Simulation summary

- FeB-type TiSi: PBEsol density of states within about 0.4 eV of the Fermi energy 0.398 states/eV per atom
- tetragonal Sb (I41/amd): PBEsol density of states within about 0.4 eV of the Fermi energy 0.527 states/eV per atom, maximum zone-centre phonon frequency ω_max of the modelled cell 103.8 cm^-1
- rhombohedral GdIr3 (R-3m): SCAN density of states within about 0.4 eV of the Fermi energy 0.821 states/eV per atom, DOS spin polarization near EF 2.53 %, highest spin magnetic moment among all atomic sites 6.905 μB
- tetragonal RuPd (P4/mmm), on the lattice of MnPd: PBE density of states within about 0.4 eV of the Fermi energy 1.475 states/eV per atom